First-principles data

We ran MS-PBEl on a zinc substitutional on silver (Zn$_{\mathrm{Ag}}$) in tetragonal silver aluminum selenide (AgAlSe$_{2}$) (P$\bar{4}$m2) (1 in every 8 substituted) (remark: doubtful: it includes the strain energy of another functional's geometry) and found that its ΔE$_{sub}$ is 0.73 eV.
We ran DFT (PBEsol) on a lead substitutional on tantalum (Pb$_{\mathrm{Ta}}$) in tetragonal Ta-Nb-Ru compound TaNbRu$_{6}$ (I4/mmm) (1 in every 4 substituted) (remark: doubtful: it relaxed to a cell whose proportions differ from the given one's by over 8%) and found that its ΔE$_{sub}$ is 2.94 eV.
When a boron substitutional on germanium (B$_{\mathrm{Ge}}$) (site 2 of 2) in monoclinic SnGe$_{3}$O$_{8}$ (C2) (1 in every 6 substituted) is calculated with DFT (PBEsol), the ΔE$_{sub}$ is 0.41 eV.
When a phosphorus substitutional on nitrogen (P$_{\mathrm{N}}$) in rhombohedral hafnium indium nitride (Hf$_{2}$InN) (R$\bar{3}$m) (1 in every 7 substituted) is calculated with hybrid DFT (HSE06), the ΔE$_{sub}$ is 1.77 eV.
We ran hybrid DFT (HSE06) on a selenium substitutional on tellurium (Se$_{\mathrm{Te}}$) (site 3 of 3) in monoclinic magnesium zinc telluride (MgZn$_{2}$Te$_{3}$) (Cc) (1 in every 18 substituted) and found that its ΔE$_{sub}$ is -0.43 eV.
When a gold substitutional on platinum (Au$_{\mathrm{Pt}}$) in rhombohedral calcium platinum silicide (Ca$_{2}$PtSi) (R3m) (1 in every 7 substituted) is calculated with PET-OMat-S (machine-learned potential), the ΔE$_{sub}$ is 0.93 eV.
We ran DFT (r2SCAN) on Bi substituting for Sn in SrAg2SnS3Se (P1) (1 in 4) and found that its ΔE$_{sub}$ is 1.46 eV.
When a silicon substitutional on antimony (Si$_{\mathrm{Sb}}$) in monoclinic SbAs$_{3}$Te$_{6}$ (P2$_{1}$/m) (1 in every 4 substituted) is calculated with rVV10 (remark: doubtful), the ΔE$_{sub}$ is 0.83 eV.
When a bismuth substitutional on lead (Bi$_{\mathrm{Pb}}$) (site 1 of 4) in triclinic Pb$_{7}$Se$_{2}$Te$_{5}$ (P$\bar{1}$) (1 in every 14 substituted) is calculated with AM05 (remark: doubtful: it includes the strain energy of another functional's geometry), the ΔE$_{sub}$ is 0.88 eV.
When Te substituting for Ta in double perovskite Sr2AlTaO6 (Fm-3m) (1 in 4) is calculated with DFT (r2SCAN), the ΔE$_{sub}$ is 8.82 eV.
We ran optB88-vdW on a cadmium substitutional on zinc (Cd$_{\mathrm{Zn}}$) in rhombohedral Sc-Pd-Ni-Zn compound Sc$_{4}$Pd$_{2}$NiZn (R$\bar{3}$m) (1 in every 4 substituted) (remark: doubtful: it includes the strain energy of another functional's geometry) and found that its ΔE$_{sub}$ is 0.41 eV.
When a lutetium substitutional on uranium (Lu$_{\mathrm{U}}$) in tetragonal uranium iron carbide (UFeC$_{2}$) (P4/nmm) (1 in every 8 substituted) is calculated with hybrid DFT (HSE06) (remark: doubtful: it includes the strain energy of another functional's geometry), the ΔE$_{sub}$ is 0.53 eV.
We ran vdW-DF2 on a bromine substitutional on tellurium (Br$_{\mathrm{Te}}$) (6-fold site) in rhombohedral GeAs$_{2}$Te$_{4}$ (R$\bar{3}$m) (1 in every 16 substituted) (remark: doubtful: it includes the strain energy of another functional's geometry) and found that its ΔE$_{sub}$ is -1.19 eV.
We ran PET-OMat-S (machine-learned potential) on a strontium substitutional on indium (Sr$_{\mathrm{In}}$) (4-fold site) in tetragonal indium telluride (InTe) (I4/mcm) (1 in every 16 substituted) and found that its ΔE$_{sub}$ is -1.62 eV.
When an aluminum substitutional on tin (Al$_{\mathrm{Sn}}$) in monoclinic Cu$_{2}$CdSnS$_{3}$Se (Cm) (1 in every 4 substituted) is calculated with DFT-LDA (remark: doubtful: it includes the strain energy of another functional's geometry), the ΔE$_{sub}$ is -1.45 eV.
We ran PBEsol+D3 on Cd substituting for Ge (site 1 of 2) in GeS2 (Fdd2) (1 in 12) (remark: doubtful: it includes the strain energy of another functional's geometry) and found that its ΔE$_{sub}$ is 1.34 eV.